We ran DFT (r2SCAN) on intermetallic TiTa2 [P42/mnm, No. 136] and found that its calculated bandgap energy is 0.00 eV.
When BiSc3S6 [P21/m] is calculated with DD-RSH-CAM with spin-orbit coupling, the calculated bandgap energy is 2.17 eV.
We ran hybrid DFT (HSE06) on TlHgAsS3 [Cmce] and found that its calculated bandgap energy is 2.07 eV.
When ScSI [Pmmn] is calculated with DD-r²SCANH with spin-orbit coupling, the calculated bandgap energy is 2.79 eV.
When BaLu2O4 [Cmcm] is calculated with G0W0 with spin-orbit coupling, the calculated bandgap energy is 4.85 eV.
We ran r²SCAN+rVV10 on the scandium titanium nitride ScTi2N2 [P-3m1, No. 164] and found that its calculated bandgap energy is 0.00 eV.
We ran hybrid DFT (HSE06) on Sr16Al24AsO48Se3 [F-43m] and found that its calculated bandgap energy is 0.00 eV.
We ran hybrid DFT (HSE06) on half-Heusler BiPtY and found that its calculated bandgap energy is 0.00 eV.